{"compound": "indium gallium zinc oxide (InGaZnO4)", "space_group": "P2/m", "system": "tin-lithium pair (Sn(Ga)–Li(Zn)), with its cations ordered, net spin 1 μB at charge +1 and 0 μB at charge 0", "method": "DD-r2SCAN + one-dimensional multiphonon theory with HSE06 coupling", "remark": "other routes probably dominate; such values missed their lab check badly, and real capture can be far faster", "direct multiphonon-emission cross section for conduction-band electron capture at 300 K, q = +1 [cm²]": 3.9e-24}
{"compound": "initially clean Si(100)-p(2×2) buckled-dimer surface with F at a coverage of 13.5 × 10¹⁴ cm⁻²", "system": "one impact of a neutral 50 eV Ar atom, incident along the normal, aimed at a point 0.1 Å from the middle of the widest gap between the top atoms, on a line that passes 1.44 Å from F 0.5 Å below the top and 0.89 Å from Si 3.5 Å below the top, slab at 0 K, at the moment of the greatest force on the projectile", "method": "r2SCAN molecular dynamics", "remark": "one trajectory, not a mean", "force on the incident particle [eV/Å]": 63.0, "internuclear distance between the projectile and the closest Si atom [Å]": 1.41, "E_kin,proj [eV]": 11.86}
{"compound": "Ce-doped layered hexagonal ZnO with charge-compensating cation vacancies (Ce on 4.17%, vacancies on 4.17% of cation sites), layers held flat", "system": "stress-free, one quasi-random Zn44Ce2O48 cell", "method": "r2SCAN+rVV10", "remark": "not checked against measurements", "a lattice parameter [Å]": 3.425, "c-axis lattice constant [Å]": 4.448}
{"compound": "(10-10) face of α-quartz SiO2 carrying 7.6 vicinal silanol groups per nm²", "system": "etch step (*O)3Si(OH) + HF(g) → (*O)2SiF(OH) + *OH (HF breaking the Si-O back bond, with a neighbouring group of the surface as the proton's relay), 1.31 nm² cell", "method": "HSE06-D3(BJ)//r2SCAN+rVV10 with a CCSD(T) cluster correction", "remark": "not checked against measurements", "binding energy of the reactant to the surface (negative if bound) [eV]": -0.60, "E_rxn (product minus isolated reactants) [eV]": -0.07}
{"compound": "bare NiSi (010) substrate (Pnma axes, b < a, c)", "system": "C atom (bonded to 2 H and O, and to Si of the surface) of intact adsorbed HCHO, coverage 0.89 per nm²", "method": "RPBE ΔSCF on r2SCAN+rVV10 geometries", "remark": "not checked against measurements; the thin slab distorts; the surface is metastable, as it has a lower form", "C 1s CLS (reference: C bonded to 2 H and O in HCHO gas, WF of the adsorbate-free surface added) [eV]": -4.88}
{"compound": "WSi2", "space_group": "I4/mmm", "system": "Ca on Si's site", "method": "PBEsol on r2SCAN geometries", "remark": "not checked against measurements; may not be converged with the cell's size", "dissolution energy of Ca with elemental bulk Ca and Si as reference states [eV]": 3.85}
{"compound": "aluminium nitride (AlN)", "system": "hydrogen-calcium pair (H(i)–Ca(Al)), charge -1, spin 1/2, about Cs symmetry, nucleus: N with 4 Al at 1.88 to 1.92 Å, 2.16 Å from the atom with the most spin", "method": "PBEsol on HSE06 geometries", "remark": "this charge is never the stable one", "a_iso(¹⁴N) [MHz]": 8.55, "nitrogen-14 anisotropic hyperfine parameter (A∥ − a)/2 [MHz]": 2.58, "e²Qq/h (¹⁴N) [MHz]": -0.14, "spin density integrated over the atom's Voronoi cell [electrons]": 0.048}
{"compound": "amorphous indium-gallium oxide (3:1 In:Ga)", "system": "O atom (neighbours Ga at 1.85 Å (which has 5 O), In at 2.05 Å (5 O), In at 2.12 Å (5 O); 2.39 Å from the defect) at an O vacancy (charge +2; the missing O was bonded to 3 In and 1 Ga; nearest metals In at 2.2 Å, Ga at 2.2 Å, In at 2.3 Å, In at 2.5 Å and In at 3.3 Å), 1 eV broadening, energy scale calibrated to ZnO's measured peak", "method": "r2SCAN with a full core hole", "remark": "such values missed their lab check; a learned potential made the glass; the structure isn't a minimum in HSE06", "position of the 5th of 5 absorption peaks at the O K edge [eV]": 544.8}
{"compound": "ordered Hf0.5Zr0.5O2", "space_group": "Pc", "system": "vacancy-magnesium pair (V(O)–Mg(Hf)), on the O site with 2 Hf + 1 Zr neighbours at a mean 2.11 Å, net spin 0 μB at charge 0 and 1 μB at charge -1", "method": "r²SCAN", "remark": "such values missed their lab check", "energy released on relaxing charge state 0 from the equilibrium geometry of charge state -1 to its own [eV]": 1.08, "mean number of phonons emitted (Huang–Rhys factor) on relaxing in charge state 0 from the charge -1 geometry": 31, "effective phonon energy ħΩ in charge state 0, along the 0/-1 configuration coordinate [meV]": 29, "energy released on relaxing charge state -1 from the equilibrium geometry of charge state 0 to its own [eV]": 0.96, "mean number of phonons emitted (Huang–Rhys factor) on relaxing in charge state -1 from the charge 0 geometry": 27, "effective phonon energy ħΩ in charge state -1, along the 0/-1 configuration coordinate [meV]": 28}
{"compound": "ZnTe (space group F-43m) doped with Br to 1.1×10²¹ cm⁻³ (6.25% substitution of Te)", "system": "periodic array of neutral dopants, at the undoped r2SCAN+rVV10 lattice, no spin-orbit coupling", "method": "TASK on r2SCAN geometries", "remark": "the same calculation in HSE06 missed its lab check", "calculated change in Eg with doping (host-like valence edge to host-like conduction edge) [eV]": -0.166}
{"compound": "gaseous PH(iPr)", "system": "name: hydrido(isopropyl)phosphorus", "method": "G0W0@ωB97X-D3(BJ)//ωB97X-D3(BJ)", "remark": "not checked against measurements", "IE of occupied level 1, numbered from the top with degenerate levels merged [eV]": 8.8, "IE of occupied level 2, numbered from the top with degenerate levels merged [eV]": 9.9, "IE of occupied level 3, numbered from the top with degenerate levels merged [eV]": 10.3, "IE of occupied level 4, numbered from the top with degenerate levels merged [eV]": 11.9, "IE of occupied level 5, numbered from the top with degenerate levels merged [eV]": 12.6, "IE of occupied level 6, numbered from the top with degenerate levels merged [eV]": 12.9}
{"compound": "amorphous Si3N4 slab bearing 4.3 NH2 and 4.3 NH per square nanometer of surface", "system": "etch step (*N)2(*NH)SiF + HF(g) + HF(g) → (*N)2SiF2 + *NH2 + HF(g) (HF breaking the Si-N back bond (to *NH), with a second HF as the proton's relay), at the Si that starts bonded to F at 1.61, N at 1.70, N at 1.78 and N at 1.82 Å, whose 1.70 Å bond breaks, 1.16 nm² cell", "method": "RPBE//r2SCAN+rVV10", "remark": "not checked against measurements; a proton is already shared or passed in the adsorbed state; one patch of a glass that a learned potential made; one site of one small amorphous model; the surface is metastable, as it has a lower form", "co-adsorption energy of the two reactant molecules (negative if bound) [eV]": -1.06}
{"compound": "reaction Rh(CH2CHCH2)(CO)2* → Rh(CH2CHCH)(CO)2* + H* on Si-terminated MnP-type RhSi(011) (axes b < a < c) precovered with 12.6 Si per nm²", "system": "1.58 nm² cell", "method": "optB88-vdW//rev-vdW-DF2", "remark": "the same calculation in rev-vdW-DF2 missed its lab check on clean surfaces' barriers; the surface itself rearranges; the search may have missed a lower arrangement of the layer", "saddle-point energy with respect to the gaseous reactant [eV]": -0.76}
{"compound": "initially bare Ag(100), after adsorbing 9.0 O per nm²", "system": "reaction H2O(g) → O(surface) + H2(g), 1.33 nm² cell", "method": "r2SCAN+rVV10", "remark": "this method missed its lab check; a rebuilt layer, which a real surface needn't reach", "average reaction energy from zero to this coverage [eV]": 1.78}
{"compound": "H2(ads) → 2 H(ads) on the Ir(211) surface with a preadsorbed hfac coverage of 2.2 nm⁻²", "system": "1.82 nm² cell, hfac: hexafluoroacetylacetonate", "method": "optB88-vdW//rev-vdW-DF2", "remark": "the same calculation in rev-vdW-DF2 missed its lab check on clean surfaces' barriers; it may split as it lands; the saddle is mainly another motion than the bond's breaking", "activation energy from the adsorbed reactant [eV]": 0.07}
{"compound": "Al(CH3CH(CH2)CH3)(Me-amd) adsorbed on Al-terminated Ni2Al3(10-11)", "system": "Me-amd: N,N'-dimethylacetamidinate", "method": "rev-vdW-DF2", "shortest adsorbate-surface Al-Al bond length [Å]": 2.56, "d_min(N–Al), adsorbate N to surface Al [Å]": 1.99, "d_min(C–Al), adsorbate C to surface Al [Å]": 2.05, "longest Al–C bond in the adsorbed species [Å]": 2.52, "longest C-C bond length in the adsorbate [Å]": 1.54, "intramolecular Al–N bond length of the adsorbed species [Å]": 1.97}